First-principles data

Pt$_{5}$Fe$_{4}$Nb (P4/mmm) was studied in DFT-PBEsol, where its elastic stiffness constant C$_{13}$ equals 179.8 GPa, its elastic stiffness constant C$_{33}$ equals 351.5 GPa, its elastic stiffness constant C$_{44}$ equals 136.2 GPa, its maximum site-projected spin moment equals 2.936 μB, its Poisson's ratio (Voigt–Reuss–Hill average) equals 0.297 and its longitudinal sound speed in the polycrystalline material equals 4.941 km/s. CoCrV$_{2}$ (P4/mmm) was studied in DFT (r2SCAN) (remark: doubtful), where its elastic stiffness constant C$_{13}$ equals 98.69 GPa, its elastic stiffness constant C$_{33}$ equals 335.2 GPa, its elastic stiffness constant C$_{44}$ equals 43.75 GPa, its maximum site-projected spin moment equals 1.256 μB, its Poisson's ratio (Voigt–Reuss–Hill average) equals 0.345 and its longitudinal sound speed in the polycrystalline material equals 5.985 km/s. Co$_{4}$Fe$_{5}$ (I4/mmm) was studied in DFT-PBEsol, where its elastic stiffness constant C$_{13}$ equals 176.6 GPa, its elastic stiffness constant C$_{33}$ equals 303.0 GPa, its elastic stiffness constant C$_{44}$ equals 147.1 GPa, its maximum site-projected spin moment equals 2.706 μB, its Poisson's ratio (Voigt–Reuss–Hill average) equals 0.291 and its longitudinal sound speed in the polycrystalline material equals 6.450 km/s. Within DFT-PBEsol, GaCuY$_{2}$ (P4/mmm) is found to have an elastic stiffness constant C$_{13}$ of 56.73 GPa, an elastic stiffness constant C$_{33}$ of 117.7 GPa, an elastic stiffness constant C$_{44}$ of 45.34 GPa, a Poisson's ratio (Voigt–Reuss–Hill average) of 0.281, a longitudinal sound speed in the polycrystalline material of 4.524 km/s and a S-wave velocity of the polycrystalline material of 2.498 km/s. Within DFT-PBEsol, Co2AlSi (P4/mmm) is found to have an elastic stiffness constant C$_{13}$ of 170.5 GPa, an elastic stiffness constant C$_{33}$ of 257.0 GPa, an elastic stiffness constant C$_{44}$ of 134.6 GPa, a Poisson's ratio (Voigt–Reuss–Hill average) of 0.283, a longitudinal sound speed in the polycrystalline material of 7.313 km/s and a S-wave velocity of the polycrystalline material of 4.024 km/s. Within DFT-PBEsol, Al$_{3}$ZnCo$_{2}$ (P4/mmm) is found to have an elastic stiffness constant C$_{13}$ of 121.6 GPa, an elastic stiffness constant C$_{33}$ of 134.5 GPa, an elastic stiffness constant C$_{44}$ of 89.05 GPa, a maximum site-projected spin moment of 0.288 μB, a Poisson's ratio (Voigt–Reuss–Hill average) of 0.323 and a longitudinal sound speed in the polycrystalline material of 5.916 km/s. ordered IrIn$_{0.5}$Ga$_{0.5}$ (P4/mmm) was studied in DFT-PBEsol, where its elastic stiffness constant C$_{13}$ equals 180.4 GPa, its elastic stiffness constant C$_{33}$ equals 287.0 GPa, its elastic stiffness constant C$_{44}$ equals 79.93 GPa, its Poisson's ratio (Voigt–Reuss–Hill average) equals 0.338, its longitudinal sound speed in the polycrystalline material equals 4.562 km/s and its S-wave velocity of the polycrystalline material equals 2.257 km/s. LiNbO3-type magnesium titanium trioxide (R3c) was studied in DFT-PBEsol, where its elastic stiffness constant C$_{13}$ equals 97.77 GPa, its elastic stiffness constant C$_{33}$ equals 265.2 GPa, its elastic stiffness constant C$_{44}$ equals 73.32 GPa and its Poisson's ratio (Voigt–Reuss–Hill average) equals 0.289. TlHF$_{2}$ (I4/mcm) was studied in DFT-PBEsol, where its elastic stiffness constant C$_{13}$ equals 25.03 GPa, its elastic stiffness constant C$_{33}$ equals 43.58 GPa, its elastic stiffness constant C$_{44}$ equals 5.58 GPa, its Poisson's ratio (Voigt–Reuss–Hill average) equals 0.382, its longitudinal sound speed in the polycrystalline material equals 2.524 km/s and its S-wave velocity of the polycrystalline material equals 1.103 km/s. Co$_{8}$Mo (I4/mmm) was studied in DFT-PBEsol, where its elastic stiffness constant C$_{13}$ equals 204.8 GPa, its elastic stiffness constant C$_{33}$ equals 350.2 GPa, its elastic stiffness constant C$_{44}$ equals 175.4 GPa, its maximum site-projected spin moment equals 1.287 μB, its Poisson's ratio (Voigt–Reuss–Hill average) equals 0.289 and its longitudinal sound speed in the polycrystalline material equals 6.506 km/s. RhCr (P4/mmm) was studied in DFT-PBEsol, where its elastic stiffness constant C$_{13}$ equals 192.7 GPa, its elastic stiffness constant C$_{33}$ equals 481.7 GPa, its elastic stiffness constant C$_{44}$ equals 204.4 GPa, its Poisson's ratio (Voigt–Reuss–Hill average) equals 0.258, its longitudinal sound speed in the polycrystalline material equals 7.063 km/s and its S-wave velocity of the polycrystalline material equals 4.036 km/s. Within DFT (r2SCAN), Ti2MoMn3 (P4/mmm) is found to have an elastic stiffness constant C$_{13}$ of 92.62 GPa, an elastic stiffness constant C$_{33}$ of 347.0 GPa, an elastic stiffness constant C$_{44}$ of 79.27 GPa, a maximum site-projected spin moment of 1.410 μB, a Poisson's ratio (Voigt–Reuss–Hill average) of 0.275 and a longitudinal sound speed in the polycrystalline material of 6.600 km/s. Within DFT-PBEsol, Ni$_{2}$W (P6/mmm) is found to have an elastic stiffness constant C$_{13}$ of 142.2 GPa, an elastic stiffness constant C$_{33}$ of 579.3 GPa, an elastic stiffness constant C$_{44}$ of 72.98 GPa, a Poisson's ratio (Voigt–Reuss–Hill average) of 0.325, a longitudinal sound speed in the polycrystalline material of 5.555 km/s and a S-wave velocity of the polycrystalline material of 2.832 km/s. CuAg$_{2}$Mg (I4/mmm) was studied in DFT-PBEsol, where its elastic stiffness constant C$_{13}$ equals 91.01 GPa, its elastic stiffness constant C$_{33}$ equals 114.1 GPa, its elastic stiffness constant C$_{44}$ equals 57.54 GPa, its Poisson's ratio (Voigt–Reuss–Hill average) equals 0.352, its longitudinal sound speed in the polycrystalline material equals 4.247 km/s and its S-wave velocity of the polycrystalline material equals 2.031 km/s. Within DFT-PBEsol, Co$_{4}$Rh (P$\bar{6}$m2) is found to have an elastic stiffness constant C$_{13}$ of 131.9 GPa, an elastic stiffness constant C$_{33}$ of 457.0 GPa, an elastic stiffness constant C$_{44}$ of 104.8 GPa, a maximum site-projected spin moment of 1.846 μB and a Poisson's ratio (Voigt–Reuss–Hill average) of 0.285. Within DFT-PBEsol, Fe$_{3}$Y$_{2}$Si (P6$_{3}$/mmc) is found to have an elastic stiffness constant C$_{13}$ of 71.81 GPa, an elastic stiffness constant C$_{33}$ of 214.9 GPa, an elastic stiffness constant C$_{44}$ of 52.35 GPa, a maximum site-projected spin moment of 1.583 μB, a Poisson's ratio (Voigt–Reuss–Hill average) of 0.282 and a longitudinal sound speed in the polycrystalline material of 5.632 km/s. Zn$_{4}$HgMgTe$_{6}$ (P3m1) was studied in DFT-PBEsol, where its elastic stiffness constant C$_{13}$ equals 27.42 GPa, its elastic stiffness constant C$_{33}$ equals 88.85 GPa, its elastic stiffness constant C$_{44}$ equals 14.71 GPa and its Poisson's ratio (Voigt–Reuss–Hill average) equals 0.321. Ni$_{8}$V (I4/mmm) was studied in DFT-PBEsol, where its elastic stiffness constant C$_{13}$ equals 198.4 GPa, its elastic stiffness constant C$_{33}$ equals 314.5 GPa, its elastic stiffness constant C$_{44}$ equals 150.4 GPa, its maximum site-projected spin moment equals 0.221 μB, its Poisson's ratio (Voigt–Reuss–Hill average) equals 0.308 and its longitudinal sound speed in the polycrystalline material equals 6.412 km/s. Pd$_{3}$Co$_{3}$Fe$_{2}$ (P3m1) was studied in DFT (r2SCAN), where its elastic stiffness constant C$_{13}$ equals 118.6 GPa, its elastic stiffness constant C$_{33}$ equals 337.3 GPa, its elastic stiffness constant C$_{44}$ equals 58.67 GPa, its maximum site-projected spin moment equals 3.177 μB, its Poisson's ratio (Voigt–Reuss–Hill average) equals 0.352 and its longitudinal sound speed in the polycrystalline material equals 5.183 km/s. Within DFT-PBEsol, SnCs$_{2}$Cl$_{2}$At$_{2}$ (I4/mmm) is found to have an elastic stiffness constant C$_{13}$ of 4.47 GPa, an elastic stiffness constant C$_{33}$ of 24.85 GPa, an elastic stiffness constant C$_{44}$ of 1.20 GPa and a Poisson's ratio (Voigt–Reuss–Hill average) of 0.346. Within DFT-PBEsol, CaYRh2 (P4/mmm) is found to have an elastic stiffness constant C$_{13}$ of 64.46 GPa, an elastic stiffness constant C$_{33}$ of 134.4 GPa, an elastic stiffness constant C$_{44}$ of 37.20 GPa, a Poisson's ratio (Voigt–Reuss–Hill average) of 0.320, a longitudinal sound speed in the polycrystalline material of 4.446 km/s and a S-wave velocity of the polycrystalline material of 2.289 km/s. Fe$_{4}$RuV$_{5}$ (P4/mmm) was studied in DFT-PBEsol, where its elastic stiffness constant C$_{13}$ equals 201.3 GPa, its elastic stiffness constant C$_{33}$ equals 296.5 GPa, its elastic stiffness constant C$_{44}$ equals 81.63 GPa, its maximum site-projected spin moment equals 1.125 μB, its Poisson's ratio (Voigt–Reuss–Hill average) equals 0.367 and its longitudinal sound speed in the polycrystalline material equals 6.386 km/s. Within DFT-PBEsol, Sc$_{2}$SbTe (R$\bar{3}$m) is found to have an elastic stiffness constant C$_{13}$ of 53.33 GPa, an elastic stiffness constant C$_{33}$ of 100.4 GPa, an elastic stiffness constant C$_{44}$ of 57.52 GPa, a Poisson's ratio (Voigt–Reuss–Hill average) of 0.266, a longitudinal sound speed in the polycrystalline material of 4.593 km/s and a S-wave velocity of the polycrystalline material of 2.592 km/s. Within DFT-PBEsol, ZnScMg$_{2}$ (P4mm) is found to have an elastic stiffness constant C$_{13}$ of 41.88 GPa, an elastic stiffness constant C$_{33}$ of 66.13 GPa, an elastic stiffness constant C$_{44}$ of 50.06 GPa, a Poisson's ratio (Voigt–Reuss–Hill average) of 0.244, a longitudinal sound speed in the polycrystalline material of 5.311 km/s and a S-wave velocity of the polycrystalline material of 3.090 km/s.